Within GAM, KYbBr3 (space group Pm-3m) (+0.75% biaxial strain in the (111) plane) (remark: 4f levels left out) is found to have an energy relative to the unstrained structure of 0.218 meV/atom and an average in-plane normal stress (+ tensile, − compressive) of 0.210 GPa.
Na4WO5 (space group I4) was studied in DFT (PBEsol), where its heat of formation equals -1.99 eV atom⁻¹.
Within rMS-RPBEl, V6ON5 (space group I4/mmm) is found to have a cell volume per atom of 10.2 Å³/atom.
Hf₂TaGe₂ (space group P4/mbm) was studied in PET-OMat-S (machine-learned potential), where its heat of formation equals -0.65 eV atom⁻¹.
Within PET-OMat-S (machine-learned potential), AuSnBi (space group P-43m) is found to have a vL (polycrystal) of 2.708 km/s, a transverse sound velocity vt of the polycrystalline aggregate of 0.863 km/s and a Debye temperature from elastic constants of 96.61 K.
CsCoC₄O₄ (space group I-4) (-1.5% (001) biaxial strain) was studied in v2-sregTM, where its calculated energy band gap equals 3.77 eV.
SrHg₃Ga (space group I4mm) was studied in MACE-MPA-0 (machine-learned potential) (remark: without LO-TO splitting), where its top zone-centre optical mode equals 145 cm-1.
Within r2SCAN meta-GGA, Al₃B₄P₅As₂ (space group Imm2) (+1.5% (010) biaxial strain) is found to have a calculated direct band gap of 0.311 eV.
Within DFT (PBEsol), Ag6ZnGa (space group P-6m2) (at 9 GPa) is found to have a cell volume per atom of 15.1 Å³/atom.
Within r2SCAN meta-GGA, Ba₅Bi₂OTe (space group P4/mmm) is found to have a Debye temperature from elastic constants of 177.1 K.
TeAs2 (space group P-3m1) (+1.5% uniaxial strain along [1-100]) was studied in r2SCAN+D3(BJ), where its unit cell dimension a equals 3.958 Å, its cell parameter along the c axis equals 16.59 Å, its mass per unit volume equals 6.201 g cm⁻³, its mean nearest-neighbor separation equals 2.712 Å, its minimum first-shell coordination distance d_min of As equals 2.573 Å and its longest As–X distance (X = first-shell neighbor) equals 2.963 Å.
Within r2SCAN meta-GGA, Hg₂InAlCl₄ (space group Cm) is found to have an effective mass of electrons of 0.67 mₑ.
Within vdW-DF3-opt1, HfZrMo₄O₁₆ (space group C2) (20 GPa) is found to have a calculated energy band gap of 2.83 eV.
CN₂OSe₂ (space group P2₁2₁2₁) (2 GPa) was studied in rev-vdW-DF2, where its cell volume per atom equals 16.0 Å³/atom.
CsCl-type RuSi (space group Pm-3m) was studied in HSE06 hybrid DFT (remark: doubtful: it includes the strain energy of another functional's geometry), where its heat of formation equals -0.84 eV atom⁻¹. When RuSi (phase not stated) is measured, the formation enthalpy is -67 kJ/mol, or -0.347 eV/atom (298 K).
YTaN₂O (space group P4mm) (10 GPa) was studied in MACE-MPA-0 (machine-learned potential), where its cell volume per atom equals 13.0 Å³/atom.
LaInSe₃ (space group R3m) was studied in rev-vdW-DF2, where its heat of formation equals -1.18 eV atom⁻¹.
Within HSE06 hybrid DFT, KSnH (space group P2₁/m) is found to have a calculated direct band gap of 0.886 eV.
TiRuAl2 (space group F-43m) (+0.75% biaxial strain in the (111) plane) was studied in DFT-LDA, where its calculated energy band gap equals 0.38 eV.
Within r2SCAN meta-GGA, Y₂Ru₂O₇ (space group Fd-3m) (-1% (001) biaxial strain) is found to have a mass per unit volume of 6.297 g cm⁻³, a mean nearest-neighbor separation of 2.049 Å, a minimum first-shell coordination distance d_min of O of 1.994 Å, a longest O–X distance (X = first-shell neighbor) of 2.192 Å and a (001) out-of-plane strain of 0.874 %.
Within r2SCAN+D3(BJ), C₄H₄N₈O₂ (space group P2₁/c) (3 GPa) is found to have a longest C–X distance (X = first-shell neighbor) of 1.411 Å and a (V − V0)/V0 of -10.93 %.
Ni₄In₃Sn₂Sb (space group P3m1) (-3.6% (0001) biaxial strain) was studied in r2SCAN meta-GGA, where its cell volume per atom equals 18.1 Å³/atom.
Within DFT (PBEsol), Ag₃BiSe₄ (space group I-42m) (+1.2% (001) biaxial strain) is found to have a mean density of states in a window of roughly ±0.2 eV centred on EF of 0.581 states/eV per atom, an energy relative to the unstrained structure of 0.637 meV/atom and an average in-plane normal stress (+ tensile, − compressive) of 0.322 GPa.
cubic Laves phase TaCo₂ was studied in r2SCAN meta-GGA, where its mean density of states in a window of roughly ±0.2 eV centred on EF equals 0.787 states/eV per atom, its spin polarization around the Fermi energy equals 23.59 %, its Hill shear modulus equals 100.9 GPa, its modulus of elasticity (Hill average) equals 264.0 GPa, its second-order elastic constant C11 equals 331.7 GPa and its second-order elastic constant C12 equals 178.1 GPa.
Within PET-OMat-S+D3(BJ) (machine-learned potential), SnTeS₄ (space group P-1) (P-1 configuration, 50% heteroatomic pairs) is found to have a cell volume per atom of 23.5 Å³/atom.
SnZn₄S₃Se₂ (space group Imm2) was studied in optPBE-vdW, where its cell volume per atom equals 24.2 Å³/atom.
Ti₃VS₃Se₅ (space group P3m1) was studied in DFT-LDA, where its magnetic moment per atom equals 0.05 Bohr magnetons per atom.
Within DFT (PBEsol), Sc₃AlN₄ (space group P2/m) (-0.75% (100) biaxial strain) (remark: doubtful: the gap is so narrow that the bands may be crossed or inverted) is found to have a calculated energy band gap of 0.10 eV.
Sb₅AlN₃As₃ (space group P3m1) was studied in HSE06 hybrid DFT, where its calculated energy band gap equals 0.00 eV.
SrLuFe₂O₅ (space group P4/mmm) was studied in PET-OMat-S (machine-learned potential), where its Hill shear modulus equals 59.20 GPa, its modulus of elasticity (Hill average) equals 152.4 GPa, its second-order elastic constant C11 equals 233.1 GPa, its second-order elastic constant C12 equals 150.8 GPa, its second-order elastic constant C13 equals 63.85 GPa and its second-order elastic constant C33 equals 136.6 GPa.
Within DFT (PBEsol), TiCu₄Cd (space group F-43m) is found to have a mean density of states in a window of roughly ±0.2 eV centred on EF of 0.349 states/eV per atom, a Hill shear modulus of 70.44 GPa, a modulus of elasticity (Hill average) of 182.3 GPa, a second-order elastic constant C11 of 224.3 GPa, a second-order elastic constant C12 of 109.2 GPa and a second-order elastic constant C44 of 80.63 GPa.
Zr2V4TaMoGe4 (space group I4mm) was studied in r2SCAN meta-GGA, where its calculated energy band gap equals 0.00 eV.